First-principles data

one hydrogen atom introduced into the amorphous WSi2 structure, single-cell value without ZPE, topmost saddle of the optimal percolation path, neighbors W (1.81 Å), W (1.82 Å), W (1.86 Å) by PBEsol on rescaled r2SCAN geometries (remark: not checked against measurements; the chain of hops may not join up in DFT; for H in metallic glasses such barriers are mostly above the measured ones; a learned potential made the glass) => per-atom activation energy of the permeation coefficient with H2 gas as the reference state 0.81 eV, diffusion activation energy E_D 1.00 eV
an extra F atom in amorphous Ti35Al15N50, in one cell, at the highest saddle of the easiest endless path, with nearby atoms Al 1.82, Ti 2.06, Ti 2.26, Ti 2.30, Ti 2.49, Ti 2.60 Å away, without zero-point energy by RPBE on rescaled r2SCAN geometries (remark: not checked against measurements; for H in metallic glasses such barriers are mostly above the measured ones; a learned potential made the glass) => per-atom activation energy of the permeation coefficient with F2 gas as the reference state -1.35 eV, diffusion activation energy E_D 3.07 eV
an extra Cl atom in amorphous Ti42Si8N50, mean over cells, without zero-point energy by r2SCAN meta-GGA (remark: not checked against measurements; the glass itself settled at a saddle, which makes this unsure; for H in metallic glasses such barriers are mostly above the measured ones; a learned potential made the glass) => per-atom activation energy of the permeation coefficient with Cl2 gas as the reference state 2.05 eV
one hydrogen atom introduced into the amorphous Ti35Al15N50 structure, in one cell, at the highest saddle of the easiest endless path, with nearby atoms N 1.28, Ti 1.88, Ti 1.92, Ti 2.02 Å away, without zero-point energy by r2SCAN meta-GGA (remark: not checked against measurements; for H in metallic glasses such barriers are mostly above the measured ones; a learned potential made the glass) => per-atom activation energy of the permeation coefficient with H2 gas as the reference state 1.63 eV, diffusion activation energy E_D 2.06 eV
one nitrogen atom introduced into the amorphous TiSi structure, in one cell, at the highest saddle of the easiest endless path, with nearby atoms Ti 1.93, Si 1.95, Si 2.01, Ti 2.02, Ti 2.04 Å away, without zero-point energy by r2SCAN meta-GGA (remark: not checked against measurements; for H in metallic glasses such barriers are mostly above the measured ones; a learned potential made the glass) => per-atom activation energy of the permeation coefficient with N2 gas as the reference state 0.10 eV
one hydrogen atom introduced into the amorphous Ru50Ta50 structure, averaged over supercells, no ZPE correction by RPBE on rescaled r2SCAN geometries (remark: the same calculation in r2SCAN missed its lab check on diffusion barriers; for H in metallic glasses such barriers are mostly above the measured ones; a learned potential made the glass) => per-atom activation energy of the permeation coefficient with H2 gas as the reference state 0.35 eV, diffusion activation energy E_D 0.50 eV
one fluorine atom introduced into the amorphous Ru50Ta50 structure, in one cell, at the highest saddle of the easiest endless path, with nearby atoms Ta 2.08, Ta 2.08, Ta 2.17, Ta 2.57, Ta 2.63 Å away, without zero-point energy by RPBE on rescaled r2SCAN geometries (remark: not checked against measurements; for H in metallic glasses such barriers are mostly above the measured ones; a learned potential made the glass) => per-atom activation energy of the permeation coefficient with F2 gas as the reference state 0.15 eV, diffusion activation energy E_D 1.47 eV